compound  space group  system  method  remark  result  measured
rock-salt AlN  -  -  PBEsol  -  κl,avg (300 K) 76.43 W/mK; direction-averaged lattice contribution to the thermal conductivity at 300 K with every element isotopically pure 76.50 W/mK  AlN (wurtzite, P63mc): thermal conductivity = 2.5 W/(cm K) (single crystal, 300 K)
Hg8S6TeSe  Pm  -  r²SCAN+D3(BJ)-ATM  -  formation energy from the elements -0.2 eV per atom  -
Pb2Sn2ZnTe5  P3m1  -  r2SCAN  -  computed band gap 0.8 eV  -
InGaAlSb2As  Cc  -  MACE-MPA-0 (machine-learned potential)  -  bulk modulus K 49 GPa  -
Zn4SSe2Te  Pmm2  -  PBEsol  -  bulk modulus K 63 GPa  -
ordered AlP0.75As0.25  P-4m2  -1% biaxial strain parallel to (001)  GFN1-xTB (tight binding)  -  ΔE vs. the undeformed cell 1.329 meV per atom; average of the two in-plane principal stresses (tension taken as positive) -1.009 GPa  -
TaTiGe2Si2  C2  -  PET-OMAD-S (machine-learned potential)  -  V/N 15 Å3/atom  -
B5P2As2Sb  R3m  -  HSE06  -  computed band gap 1.0 eV  -
MgHg2SSe2  Immm  -  PET-MAD-S 1.6 (machine-learned potential)  without LO-TO splitting  highest optical phonon frequency at Γ 218 cm^-1  -
BiSbSTeSe  Cm  -  vdW-DF  -  V/N 33 Å3/atom  -
Co2HfSi2  I4/mmm  -  MS2  -  computed band gap 0.0 eV  -
BeZnPbTe3  Cc  -  HSE06  -  density 6.074 g cm⁻³; average distance from each atom to its closest neighbor 2.579 Å; cell parameter a 7.630 Å; b 14.24 Å; unit-cell edge length c 7.060 Å; lattice angle β of the conventional cell 108.7 degrees  -
Mg2Pb4S3Se3  Cm  -  HSE06  -  cell parameter a 21.71 Å; b 4.106 Å; unit-cell edge length c 7.086 Å; density 6.724 g cm⁻³; average distance from each atom to its closest neighbor 2.839 Å; lattice angle β of the conventional cell 108.9 degrees  -
Li2PdF3Cl  Amm2  -  HISS  doubtful  harmonic mean of the directional hole effective masses 0.941 mₑ  -
Pd  Fm-3m  -  r2SCAN  -  cell parameter a 3.908 Å; density 11.84 g cm⁻³; average distance from each atom to its closest neighbor 2.764 Å; minimum distance from Pd to any other atom 2.764 Å  a = 3.89 Å (fcc), density = 12.02 g/cm³ (cubic, 293 K)
B3AlP3As  Pmm2  -  GFN1-xTB (tight binding)  -  bulk modulus K 127 GPa  -
LaTiPt2Zn  I-4m2  +2.25% biaxial strain in the (100) plane  PBEsol  -  electronic density of states near the Fermi level (within about 0.2 eV) 0.989 states/eV per atom; ΔE vs. the undeformed cell 3.669 meV per atom; average of the two in-plane principal stresses (tension taken as positive) 1.639 GPa  -
delafossite CuInO2  -  +1.5% [11-20] uniaxial strain  PBEsol  -  lowest optical-branch frequency at the BZ center (negative for an imaginary mode) 124.9 cm^-1  -
SrOs2O6  P-31m  +1.5% biaxial strain parallel to (0001)  r2SCAN  -  V/N 14 Å3/atom  -
NbV3Ni8  Immm  +1% biaxial strain parallel to (001)  MS-PBEl  -  electronic density of states near the Fermi level (within about 0.4 eV) 0.639 states/eV per atom; ΔE vs. the undeformed cell 3.577 meV per atom; average of the two in-plane principal stresses (tension taken as positive) 4.379 GPa  -
InAgAs2  P2/m  -  PET-OMat-S (machine-learned potential)  -  V/N 24 Å3/atom  -
SnZr3STe7  P3m1  -  M06-SX  -  electronic density of states near the Fermi level (within about 0.4 eV) 0.128 states/eV per atom  -
TaMoCN  P-3m1  -  r2SCAN  -  phonon contribution to the basal-plane electrical resistivity at 300 K 34.85 μΩ-cm; ρc (phonon-limited, 300 K) 38.21 μΩ-cm; electron-phonon coupling parameter 0.314; mean free path of electrons at 300 K 8.307 nm  -
Ge2O3  R-3  -  HLE16  -  harmonic mean of the directional hole effective masses 0.919 mₑ  -
Zr2Sn2PtS10  P-3m1  -  HSE06+D3(BJ)  -  CBM effective mass 0.62 mₑ  -
CuGaW2O8  C2/c  -  HSE06  -  frequency of the highest optical mode at Γ in the computed cell 925.0 cm^-1  -
YScF6  Fm-3m  -  PET-MAD-S 1.6 (machine-learned potential)  -  formation energy from the elements -4.3 eV per atom  -
K2Na2PbO4  C2/m  -  r2SCAN  -  formation energy from the elements -1.4 eV per atom  -
TlGa4AlSb6  P3m1  -  r2SCAN  without LO-TO splitting  highest optical phonon frequency at Γ 321 cm^-1  -
As3P  P-1  -  PBEsol+D3(BJ)  doubtful: it includes the strain energy of another functional's geometry  formation energy from the elements 0.1 eV per atom  -
ordered Mg0.75Hg0.25O  Pmmm  -  PET-OMAD-S (machine-learned potential)  without LO-TO splitting  highest optical phonon frequency at Γ 567 cm^-1  -
VRh2Ga  Fm-3m  -  r²SCAN+SOC  -  electronic density of states near the Fermi level (within about 0.2 eV) 0.998 states/eV per atom; maximum site-projected spin moment 1.553 Bohr magnetons; largest absolute orbital contribution to an atom's magnetic moment 0.009 Bohr magnetons  -